First-principles data

zircon-type LuVO4 (I41/amd), (100) surface, ending in O over LuVO2 by DFT (r2SCAN) -> offset of occupied surface levels above the VB edge 0.39 eV, isotropic surface stress f (tensile positive) 1.7 N/m